* a single Ti adatom on monolayer h-BN: r2SCAN+rVV10 shortest distance to an N atom at the transition state of the lowest-barrier hop 2.41 Å, hTS of the easiest hop (zero at the clean surface's outermost atom) 2.37 Å, Bader charge at the transition state of the lowest-barrier hop 0.31 e, magnitude of the adatom's Hirshfeld spin moment at the transition state of the lowest-barrier hop 3.40 μB
* amorphous oxide with a metal composition of In:Ga:Zn = 3:2:1, O atom (bonded to 3 In at 2.03 to 2.07 Å), pristine, quenched model 4: r2SCAN with semicore states (remark: such values missed their lab check; a learned potential made the glass) oxygen-17 quadrupolar coupling C_Q 5.51 MHz
* (La, Sc) co-doped Ruddlesden-Popper Sr5Ti4O13 (1 La on Sr sites and 1 Sc on Ti sites per 2 formula units), lowest-energy arrangement found, stress-free, space group P1, axes of the ideal Ruddlesden-Popper cell with a ≤ b: r2SCAN+rVV10 (remark: not checked against measurements) a 3.900 Å, lattice constant b 3.904 Å, cell length c 36.177 Å, cell volume per formula unit 275.44 Å3, average bond angle at the anions bridging octahedra 171.2 degrees, maximum deviation of the cell angles from 90° 0.1 degrees
* O_i near the a-SiO2/1L-MoS2 interface, 0.2 Å into the monolayer MoS2 from interface 1, bonded to 1 S at charge 0, bonded to 1 S at charge -2: HSE06+D3(BJ) (remark: one site in one model; shallow levels aren't counted) thermodynamically stable charge state over the entire 1L-MoS2 band gap 0.00 e
* wurtzite AlN (P63mc), C-Ga pair (C_N–Ga_Al), net charge +1, spin quantum number 1, approx. C1 local symmetry: r2SCAN on HSE06 geometries (remark: such values missed their lab check; not corrected for spin contamination; values under 150 MHz may be the supercell's) ZFS parameter D (spin-spin only) 14456 MHz, magnitude of the spin-spin contribution to the fine-structure parameter E 142 MHz
* first transition state in the aqueous cleavage of the Si-C bond of Si(OSiH3)2(OH)-CH3 (a cluster model of a low-k organosilicate) by two HF, 3 further explicit waters, etchant at 1 mol/L, its parts already together, associative path; at this point: Si-F forms and H transfer: ωB97M-V/SMD//B3LYP-D4 Si-C WBO (bond to leaving group) 0.80, charge of the central Si in Knizia's intrinsic atomic orbital scheme 1.80 e, net atomic charge of the leaving C from IAO population analysis -0.91 e, Wiberg bond index (WBI) for the incipient Si–F bond 0.23
* Al(111) with Ti in a quarter of its top layer: PBEsol (remark: the added element's arrangement is assumed) workfunction 4.15 eV
* ZrO2 (P42/nmc), Be on Zr's site: r2SCAN with HSE06 band edges zero-phonon energy for electron capture at a centre of charge +3 4.38 eV, relaxation energy E_rel (electron capture, initial charge +3) 1.44 eV, mean phonon energy ħω for electron capture at q = +3 64 meV, lower limit on the Huang–Rhys factor for electron capture by a center of charge +3 22.5, classical electron capture barrier for charge state +3 1.50 eV, emission bandwidth at 300 K for electron capture by a center of charge +3 0.78 eV
* InGaZnO4 (amorphous, surface OH: 6.9 nm⁻²), band of the bend of OH bonded to Al, Ga and In (the higher in wavenumber of 2 such; one mode per cell) at the reacting site after the step O-H* + O-AlMe2* → (O)2AlMe* + CH4 (earlier: AlMe3 monomer binds at O-H and loses Me as CH4), in-plane cell area of 1.2 nm²: rev-vdW-DF2 (remark: not checked against measurements; one small patch, and a learned potential made the glass; the product may have lower forms) IR intensity per cell with the field normal to the surface 15 km/mol
* amorphous oxide with a metal composition of In:Ga:Zn = 1:4:1, O atom (bonded to 1 In and 2 Ga at 1.84 to 2.12 Å), pristine, quenched model 6: LAK on r2SCAN geometries (remark: such values missed their lab check; a learned potential made the glass; the sign means little, as η is near 1) oxygen-17 quadrupolar coupling C_Q 4.11 MHz
* (101) surface of α-cristobalite SiO2 with a single-silanol density of 4.9 nm⁻², O atom (in C2H6ClO3Si; bonded to 2 O) of the adsorbed product of the step O-SiMe2Cl* + O3 → O-SiMeCl(OOOMe)* (earlier: SiMe2Cl2 binds at O-H and loses Cl as HCl), adsorbed at an areal density of 0.61/nm²: r2SCAN ΔSCF on r2SCAN+rVV10 geometries (remark: not checked against measurements; the product may have lower forms) initial-state part of the O 1s shift (relative to O bonded to 2 O in gaseous O3) -4.15 eV
* monoclinic HfO2 (P21/c), Lu-Ti pair (Lu_Hf–Ti_Hf), most stable geometry for each charge state: HSEsol (remark: the supercell may bias an open shell's anisotropy; not checked against measurements) linear strain dependence of the formation energy under in-plane biaxial tension on (001), defect charge +1, Fermi level pinned at the valence band edge -30 meV/%, strain sensitivity of the charged-state formation energy at the VBM, q = +1, uniaxial tensile stress along [100], signed per unit tensile strain -10 meV/%
* amorphous Ga-Zn-O with Ga:Zn = 2:1, Zn atom (bonded to 4 O; 1.88 Å from the defect) at an O vacancy (charge +2; the missing O was bonded to 2 Ga and 1 Zn; nearest metals Zn at 1.9 Å, Ga at 2.5 Å, Ga at 2.8 Å, Ga at 2.8 Å and Ga at 3.2 Å): HSE06 on r2SCAN geometries (remark: such values missed their lab check; a learned potential made the glass) ⁶⁷Zn quadrupolar coupling constant C_Q 8.5 MHz
* Ruddlesden-Popper Sr4Ti3O10 with 2 Pb for Sr in 2 formula units, lowest arrangement found, stress-free, space group P1, the ideal Ruddlesden-Popper cell's axes a ≤ b: PBEsol (remark: not checked against measurements; functionals disagree on whether it's polar; includes local shifts around the defects) polar displacement parallel to a averaged over titanium sites 0.000 Å, polar displacement parallel to b averaged over titanium sites 0.011 Å, mean Ti polar displacement along the c axis 0.000 Å
* α-Al2O3 (R-3c), Hf on Al's site next to Mg on Al's site, charge +1, spin 1/2, about C1 symmetry, nucleus: Hf with 6 O at 1.97 to 2.14 Å, part of the defect, 4.34 Å from the atom with the most spin: r2SCAN on HSE06 geometries atomic spin population (Voronoi partitioning) 0.000 electrons
* dimerized Ge(100)-(2×1) with one terminal Ge-H bond per dimer atom, etch step (*Ge)2Ge(OH)2 + H2O(g) + H2O(g) → (*Ge)Ge(OH)3 + *GeH + H2O(g) (H2O breaking the Ge-Ge back bond, with a second H2O as the proton's relay; once the site has reacted with 1 H2O), simulation cell of 1.28 nm²: HSE06-D3(BJ)//r2SCAN+rVV10 (remark: its k-points omit Γ, so the gap may be too wide) E_LUMO of the reacted slab (E_vac = 0, any gas product removed) -3.23 eV